DFT results

compound	symmetry	case	method	result
stannite GaZn₂CuSe₄	I-42m, no. 121	temperature: 300, grain: 20, mass of: Se, mass: 127.6	Boltzmann equation in the hybrid HSE06, with Se's mass set to 127.6	average lattice thermal conductivity at 300 K from the Boltzmann transport equation (HSE06, mass of one element changed) 10.09 W/(m K); lattice thermal conductivity along the most conductive direction at 300 K from the Boltzmann transport equation (HSE06, atomic mass of one element changed) 10.89 W/(m K); lowest directional κL at 300 K from the HSE06 phonon Boltzmann transport equation with one element's mass modified 9.68 W/(m K); ratio of maximum to minimum directional lattice thermal conductivity at 300 K from the Boltzmann transport equation with HSE06 and a modified atomic mass for one element 1.13; HSE06-BTE mean phonon thermal conductivity κph at 300 K with no isotope disorder and the mass of one element substituted 10.33 W/(m K); average fractional linewidth Γ/ω at T = 300 K from the HSE06 phonon BTE with a fictitious mass for one atomic species 1.16 %
rhombohedral Sn₃CdLi₂S₈	R-3m, no. 166	treated as non-magnetic	r2SCAN	G 25.3 GPa; E-modulus 64.9 GPa